| compound | method | adsorption energy of Cl by r2SCAN [eV] |
|---|---|---|
| AlTi4N3 MAX phase(10-10) surface | DFT (r2SCAN) | -2.237 |